Calculated properties

compound & space group & case & functional & remark & result & experimental value \\
\hline
VCu$_3$S$_4$ & P-43m & - & optB88-vdW & - & density of states within about 0.2 eV of the Fermi level 0.208 states/eV per atom & - \\
H-phase AlTi$_2$N & - & +1% uniaxial strain along [1-100] & r²SCAN & - & density of states within about 0.2 eV of the Fermi level 0.454 states/eV per atom; energy relative to the unstrained cell 1.200 meV/atom; uniaxial stress, positive in tension 2.968 GPa & - \\
V$_2$TiSb & P4$_2$/mmc & - & optB88-vdW & - & density of states within about 0.2 eV of the Fermi level 1.409 states/eV per atom & - \\
LiY2Ag & P4/mmm & - & HSE06 & - & density of states within about 0.2 eV of the Fermi level 0.576 states/eV per atom; mean Fermi velocity 5.362 10⁵ m/s; shear modulus (Hill average) 26.33 GPa; Young's modulus (Hill average) 66.10 GPa; elastic constant C11 74.23 GPa; elastic constant C12 37.39 GPa & - \\
Y4AuZn & P4/mmm & - & SCAN+rVV10 & - & density of states within about 0.2 eV of the Fermi level 1.301 states/eV per atom & - \\
Ti3Mn & Immm & at 1.5 GPa & HSE06 & - & density of states within about 0.2 eV of the Fermi level 0.443 states/eV per atom; mean Fermi velocity 4.265 10⁵ m/s & - \\
Al$_4$Mo & I4/m & on the lattice of CoAl4 & mBEEF & - & density of states within about 0.2 eV of the Fermi level 0.591 states/eV per atom & - \\
Cu2Sb-type AlMnGe & - & -2% biaxial strain in the (110) plane & PBEsol+SOC & - & density of states within about 0.2 eV of the Fermi level 0.521 states/eV per atom; largest spin moment on one atom 2.001 μB; largest orbital moment on one atom, in size 0.022 μB & unstrained AlMnGe (Cu2Sb type, P4/nmm): ordered moment = 1.7 μB (for Mn, M(I) site) \\
Ta3CuAl2 & P2/m & - & r2SCAN+rVV10 & - & density of states within about 0.2 eV of the Fermi level 0.494 states/eV per atom & - \\
InZn$_6$Mg & P-6m2 & on the lattice of MgCu6In & LDA & - & density of states within about 0.2 eV of the Fermi level 0.268 states/eV per atom & - \\
YRu & P63/mmc & - & HSE03 & - & density of states within about 0.2 eV of the Fermi level 0.372 states/eV per atom; mean Fermi velocity 7.199 10⁵ m/s & - \\
rock-salt ZrO & Fm-3m & - & MS0 & - & density of states within about 0.2 eV of the Fermi level 0.457 states/eV per atom; mean Fermi velocity 7.761 10⁵ m/s & - \\
CuCd & P4/mmm & - & HSE06 & - & density of states within about 0.2 eV of the Fermi level 0.216 states/eV per atom; mean Fermi velocity 16.21 10⁵ m/s & - \\
Mn$_3$Nb$_2$Sc & P4/mmm & at 4 GPa & HSE06 & doubtful: the cells may be in different spin or electronic states, so their differences needn't come from the stated change & density of states within about 0.2 eV of the Fermi level 0.528 states/eV per atom; spin polarisation near the Fermi level -10.61 %; largest spin moment on one atom 3.812 μB & - \\
SnZn$_2$SrSi & I4mm & on the lattice of SrZn2GaSi & HSE06 & - & density of states within about 0.2 eV of the Fermi level 0.154 states/eV per atom & - \\
Al$_3$Cu & Pm-3n & - & HSE06 & - & density of states within about 0.2 eV of the Fermi level 0.297 states/eV per atom & - \\